Calculated properties

- Gd₂ZrO₅ (001) in Cmcm, thickness t = 5.4 Å: GGA-PBEsol mean distance to the nearest neighbour 2.087 Å, distance between the film's outermost nuclei 3.587 Å, shortest distance between two atoms 1.993 Å
- Fe₅Si₃ in P6₃/mcm, Nb dopant on a Fe site (8-fold site), substituted fraction x = 1/20: GGA-PBEsol lattice constant a 6.663 Å, lattice constant c 4.705 Å, mean distance from the doped site to its 8 nearest neighbours 2.479 Å, change in volume per atom 3.412 %
- CuMnSeTe in Cm, neutral Se on the Te site, supercell size: 32 atoms, reference: pure elements: SOGGA (remark: doubtful: it includes the strain energy of another functional's geometry) formation energy -0.35 eV
- RhNiAuIn in F-43m, Ga substituting for Au, 1 in 8: r²SCAN density of states within about 0.4 eV of the Fermi level 0.496 states/eV per atom